orthorhombic MoW3Se8 in Pmm2, orthorhombic
functional: PBE+D3(BJ)
computed band gap: 0.80 eV

Hf5MnSn3 in P63/mcm
functional: DFT (PBE)
formation energy: -0.32 eV per atom

β-Si3N4, initial structure: P63
functional: DFT (PBEsol)
energy relative to the P31c structure: -0.40 meV/atom

C15 Mn2Zr in Fd-3m, cubic
functional: LDA (VWN)
net magnetic moment: 0.41 μB per atom

AgCuTa2O6 in R32
functional: DFT (PBEsol)
density: 9.143 g/cm³
mean distance to the nearest neighbour: 2.024 Å
lattice constant a: 5.308 Å
lattice constant c: 14.05 Å
mean distance from the Ag site to its 3 nearest neighbours: 2.255 Å

monoclinic TaTiGe2Si2 in C2, monoclinic
functional: DFT (LDA)
density of states within about 0.2 eV of the Fermi level: 0.305 states/eV per atom

tetragonal Al4AgNi2Rh in P4/mmm, tetragonal
functional: PET-OMat-S (machine-learned potential)
elastic constant C44: 85.78 GPa

BeZnO2 in Pmn21, -2% biaxial strain in the (001) plane
functional: optB88-vdW
volume: 9.1 Å³ per atom

monoclinic SnSiO4 in Pc, monoclinic
functional: DFT (PBEsol)
elastic Debye temperature: 325.0 K

tetragonal PtS
functional: WC
lowest optical phonon at the zone centre (negative if imaginary): 104.8 cm⁻¹

Sr2SnTiO6 in P4/mmm, at 3 GPa
functional: rigid-ion Morse (force field)
volume: 12.5 Å³ per atom

orthorhombic YbCa in Pmmn, orthorhombic, -0.75% [100] uniaxial strain
functional: DFT (PBEsol)
volume: 38.8 Å³ per atom